First-principles data

According to r2SCAN+rVV10, wurtzite Al$_{0.83}$Sc$_{0.17}$N doped with 50% Ga on the cation sites (stress-free, one quasi-random Ga24Al16Sc8N48 cell) has an a lattice parameter of 3.210 Å and a lattice constant c of 5.130 Å.